First-principles data

silver monoiodide (No. 216), on the r2SCAN+D4 structure | r2SCAN meta-GGA | electronic permittivity 4.68; vs measured: electronic permittivity 4.9 (zincblende)
Heusler Ni2TiAl | HSE06 hybrid DFT | magnetic moment 0.16 μB per atom